{"formula": "ordered Cs0.75K0.25Cl", "sg": "Pm-3m", "xc": "HSE", "remark": "doubtful: it includes the strain energy of another functional's geometry", "mixing energy relative to KCl and CsCl in the Fm-3m structure [meV per atom]": 26.41}